formula, space group, system, functional, remark, result
Mo(cyclo-CCHCHCHCHCH)* → Mo* + cyclo-CCHCHCHCHCH* on Mo(110), -, -, harmonic transition-state theory on optB88-vdW//rev-vdW-DF2, "the same calculation in rev-vdW-DF2 missed its lab check on barriers; an adsorbate's ring lies on the surface, and has nearly left its metal", decadic logarithm of the forward rate coefficient in s⁻¹ at 200 °C 7.5; decadic logarithm of the forward rate coefficient in s⁻¹ at 300 °C 8.4; decadic logarithm of the forward rate coefficient in s⁻¹ at 400 °C 9.1
amorphous indium zinc oxide with an atomic In:Zn ratio of 2:1, -, "In atom (bonded to 6 O; 3.61 Å from the defect) at an O vacancy (charge +2; the missing O was bonded to 3 In; nearest metals In at 2.3 Å, In at 2.7 Å, In at 2.8 Å, Zn at 2.9 Å and Zn at 3.0 Å)", DFT-r2SCAN, "such values missed their lab check, which had only other elements; a learned potential made the glass; includes a lasting rearrangement of the glass", ¹¹⁵In NQCC (C_Q) 295 MHz; EFG asymmetry parameter η 0.65
amorphous 2:3:1 indium-gallium-zinc oxide, -, "O atom (neighbours Ga at 1.80 Å (which has 4 O), In at 2.08 Å (5 O), In at 2.12 Å (6 O); 4.0 Å from the defect) at an O vacancy holding two H (charge 0; as two H on metals; the missing O was bonded to 1 In and 2 Ga; nearest metals In at 1.9 Å, Ga at 2.0 Å, Ga at 2.5 Å, Ga at 3.2 Å and Ga at 3.6 Å)", HSE06 on r2SCAN geometries, such values missed their lab check; a learned potential made the glass; includes a lasting rearrangement of the glass, C_Q (e²qQ/h) of ¹⁷O 4.86 MHz; EFG asymmetry parameter η 0.21
Rh, Fm-3m, "randomly placed Ag atoms on Rh sites, 2.9 per 100 lattice sites", DFT-PBEsol, -, "rms displacement u_rms of atoms from their lattice sites 0.03 angstrom; largest principal strain against the equal-volume perfect lattice in any cell, good to 2 points 0.1 %"
CdSe, No. 216, "in tension along [110], other stresses relaxed", DFT-r2SCAN, -, E_strain at tensile strain ε = 15% 67.3 meV per atom; E_strain at tensile strain ε = 17.5% 86.0 meV per atom; E_strain at tensile strain ε = 20% 104.7 meV per atom; E_strain at tensile strain ε = 22.5% 122.6 meV per atom
interstitial H near the HfO2/GaAs(110) interface, -, "0.0 Å into the GaAs from interface 2, the lower (110) face of GaAs against HfO2, bonded to 1 H at charge +1, bonded to 1 Hf at charge -1", DFT-HSE06, one site in one model; a metastable level; the defect moves or rebonds away from this site; this method missed its lab check; includes rebonding, "vertical CTL from q = 0 to q = -1 with respect to the GaAs VBM 1.80 eV; reorganization energy in the final charge state, q = 0 → -1 1.27 eV; configuration coordinate displacement ΔQ for the 0/-1 transition 13.8 amu^½ Å"
w-AlN, -, "defect pair of a substitutional gallium impurity at the aluminum site and a missing nitrogen atom, charge +2, spin 1/2, about Cs symmetry, nucleus: Al with 4 N at 1.88 to 1.89 Å, 3.13 Å from the atom with the most spin", PBEsol on HSE06 geometries, -, quadrupole coupling constant CQ(²⁷Al) 0.75 MHz; integrated spin magnetization in the atom's Voronoi volume 0.005 electrons
amorphous 3:2:1 indium-gallium-zinc oxide, -, "Ga atom (neighbours O at 1.83, 1.86 and 1.89 Å; H at 1.63 Å; nearest metal Zn at 3.22 Å; 1.63 Å from the defect) at an O vacancy holding one H (charge -1; as H on metal; the missing O was bonded to 1 In, 1 Ga and 1 Zn; nearest metals Zn at 1.9 Å, Ga at 1.9 Å, In at 2.2 Å, Ga at 3.2 Å and In at 3.7 Å)", DFT-r2SCAN, "such values missed their lab check; a learned potential made the glass; metals trap two of the electrons, and in HSE06 such forms are almost never as stable as charge +1", ⁷¹Ga quadrupolar coupling constant C_Q 19.9 MHz; EFG asymmetry parameter η 0.61
"β-Si3N4(0001) (NH2: 6.0 nm⁻², NH: 6.0 nm⁻²)", -, "band of the twist of NH2 bonded to Hf and Si (mixed with the wag of NH2 bonded to Hf and Si; 2 modes per cell) at the reacting site after the step N-H* + HfCl4 → N-HfCl3* + HCl, 1.5 nm² cell", r2SCAN+rVV10, such values missed their lab check in r2SCAN+rVV10; the product may have lower forms, ω_harm (lowest mode of the band) 963 cm⁻¹; harmonic wavenumber of the highest mode in the band 978 cm⁻¹
"Br-covered GaAs(110) at a coverage of 8.9 Br atoms/nm², starting from the clean surface", -, 1.35 nm² cell, r2SCAN+rVV10, "a rebuilt layer, which a real surface needn't reach; this method missed its lab check on level shifts", ΔE_vac vs. the unmodified surface (referenced to the potential deep in the slab) 0.77 eV
"bixbyite-phase In2O3(111) after hydroxylation, with 3.4 OH/nm² in bridging positions", -, "C atom (in C2H6Ga; bonded to 3 H and Ga; C-Ga 1.97 Å) of the adsorbed product of the step O-H* + GaMe3 → O-GaMe2* + CH4, coverage 0.56 per nm²", r2SCAN ΔSCF on r2SCAN+rVV10 geometries, "its lab check passed, but had no case like this; the product may have lower forms", "C 1s BE (vs. E_vac of the adsorbate-free surface, one-point calibration to experiment) 288.24 eV"
N at the fcc Cu Σ13(510)[001] STGB, -, "interstitial, 3.07 solute atoms per nm²", LAK + Landauer transport, the same calculation in r2SCAN missed its lab check on pure metals' clean boundaries; may not be converged, solute contribution to the specific grain boundary resistance 0.416 fΩ m²; ASR (area-specific resistance) 0.532 fΩ m²; mean electron reflection probability 37.5 %; conductance per area from the Landauer formula 0.7046 ×10¹⁵ S/m²
amorphous 1:1:2 indium-gallium-zinc oxide, -, "In atom (bonded to 5 O at 2.08 to 2.23 Å), defect-free, quenched sample 8", r2SCAN with semicore states, "such values missed their lab check, which had only other elements; a learned potential made the glass", ¹¹⁵In NQCC (C_Q) -247 MHz
Ir, Fm-3m, "cleavage through a sheet of Cd on Ir sites in the (111) plane, 3.91 Cd per nm² or 1 per 4 primitive cells of the plane, neutral cell, cut between atomic planes 2.22 Å apart", DFT-r2SCAN, -, traction at a rigid opening displacement of 0.25 Å 32.2 GPa; traction at a rigid opening displacement of 0.45 Å 37.3 GPa; traction at a rigid opening displacement of 0.65 Å 34.4 GPa; traction at a rigid opening displacement of 0.9 Å 27.2 GPa; traction at a rigid opening displacement of 1.4 Å 14.0 GPa; traction at a rigid opening displacement of 2.2 Å 4.20 GPa
Si_Hf near the o-phase Hf0.5Zr0.5O2(100)/amorphous SiO2 heterointerface, -, "0.1 Å into the amorphous SiO2 from interface 1, at a site bonded to 6 O", DFT-HSE06, one site in one model, "net magnetic moment (spin only) in charge state -1 1 Bohr magnetons; shortest bond length of the Si atom, to O, charge state -1 1.588 angstrom; IAO charge on the silicon atom (q = -1) 1.78 e; largest local magnetic moment by Hirshfeld analysis, on Zr, charge state -1 0.47 Bohr magnetons"
α-cristobalite SiO2(101) with 4.9 single silanols per nm², -, "reaction O-SiMe2(NMe2)* + O3 → O-SiMe(NMe2)(CH2-OOOH)* (oxidant's insertion; following O-H* + SiMe2(NMe2)2 → O-SiMe2(NMe2)* + HNMe2; the grafted Si is bonded to one O of the surface), 1.63 nm² cell", rev-vdW-DF2//r2SCAN+rVV10, not checked against measurements; an electron probably moves on adsorption; one determinant describes ozone poorly; the surface has already gained unpaired spins, ΔE‡ (largest minimum-to-saddle-point energy rise) 1.07 eV
AlH(CH3)2 adsorbed on Al-terminated Al3Ti(110) precovered with 3.6 CH3CH(CH3)O per nm², -, 1.4 nm² cell, RPBE//rev-vdW-DF2, "the same calculation in rev-vdW-DF2 missed its lab check on clean surfaces; the layer rearranges into a higher form than its reference, and a lower one may exist; an adsorbed state may be short-lived; it binds differently on the clean surface", "E_ads − E_ads(clean surface), positive if weaker 1.16 eV"
HfN, Fm-3m, "in tension along [110], other stresses relaxed", DFT-r2SCAN, -, d(Hf–N) of the most stretched bond at tensile strain ε = 12.5% 2.365 angstrom; d(Hf–N) of the most stretched bond at tensile strain ε = 15% 2.390 angstrom; d(Hf–N) of the most stretched bond at tensile strain ε = 17.5% 2.418 angstrom
HfZrO4, No. 7, "substitutional rhodium impurity at the hafnium site, net spin 1 μB at charge -4 and 0 μB at charge -5, in a metastable form at charge -4", DD-r2SCAN, it has rearranged away from the named sites; one charge is never the lowest (negative U), "configuration coordinate displacement ΔQ for the -4/-5 transition 3.43 amu^½ Å; max. atomic displacement, -4/-5 0.27 angstrom"
2H-MoSe2, No. 194, substitutional potassium impurity at the molybdenum site, DD-RSH-CAM, -, "nearest-neighbour K–Se distance, charge state +1 2.75 angstrom; off-centre displacement of the K atom at charge +1 0.67 angstrom; nearest-neighbour K–Se distance, charge state 0 2.75 angstrom; off-centre displacement of the K atom at charge 0 0.48 angstrom; nearest-neighbour K–Se distance, charge state -1 2.79 angstrom; off-centre displacement of the K atom at charge -1 0.04 angstrom"
4H-SiC, P63mc, "O on C's site next to interstitial H, on the hexagonal site of C, net spin 0 μB at charge +3 and 1 μB at charge +2", HISS, one charge is never the lowest (negative U); the pair isn't bound at some charges; such values missed their lab check, "reorganization energy in charge state +3, from the optimized geometry of charge state +2 1.01 eV; reorganization energy in charge state +2, from the optimized geometry of charge state +3 0.90 eV"
amorphous Ta2O5 surface with an OH density of 4.7 nm⁻², -, "reaction O-AlEt2* + H2O → O-AlEt(OH)* + C2H6 (co-reactant's ligand exchange; following O-H* + AlEt3 → O-AlEt2* + C2H6; the grafted Al is bonded to one O and one OH of the surface), 1.27 nm² cell", r2SCAN+rVV10, one patch of a glass that a learned potential made, Al-O bond length of the newly formed bond in the product 1.72 angstrom; H-O bond length of the newly formed bond in the product 0.96 angstrom
"aqueous conversion of [WF2(OH)4]²⁻ (octahedral, triplet) to [WO2F2]²⁻ (square planar, singlet)", -, balanced by liquid water, r2SCAN-D4/SMD//B3LYP-D4 with no outer waters, not checked against measurements, "standard Gibbs energy change (ΔG°, 25 °C) 5.1 kJ mol⁻¹"
"amorphous Si2N2O with 1.7 NH2, 3.4 OH and 3.4 NH per nm²", -, "etch step (*N)(*O)2SiF + HF(g) → (*O)2SiF2 + *NH (HF breaking the Si-N back bond, with a neighbouring group of the surface as the proton's relay), at the Si that starts bonded to F at 1.59, O at 1.62, O at 1.62 and N at 1.70 Å, whose 1.70 Å bond breaks, 1.18 nm² cell", HSE06-D3(BJ)//r2SCAN+rVV10, "not checked against measurements; one patch of a glass that a learned potential made; one site of one small amorphous model; the surface is metastable, as it has a lower form", initial-state adsorption energy Ead (negative for binding) -0.76 eV